Simulation summary

Compound; System; Functional; Remark; Result
a shorted capacitor of polar (Pca21) Hf0.5Zr0.5O2 (001) between W(110) electrodes; 8 cation planes thick, ordered alloy, bcc W strained to fit the film, abrupt single-domain model, polarization counted from cubic fluorite, with Al in place of all the outermost cations and 1/2 O removed for each outermost cation at its top interface, at the top electrode; r²SCAN+rVV10; "this method missed its lab check; includes any change in the interface's bonding"; switching-induced shift of the electron injection barrier (P away from minus toward the electrode) 0.83 eV
the reaction Rh(C2H4)2(Cp)* → Rh(cyclo[CCHCHCHCH])(C2H4)2* + H* on Al/Rh-terminated RhAl(110); -; harmonic transition-state theory on RPBE//rev-vdW-DF2; an adsorbate's ring lies on the surface, and has nearly left its metal; log10 of the site-normalized backward rate constant in s⁻¹ at unit coverages, 300 °C 6.1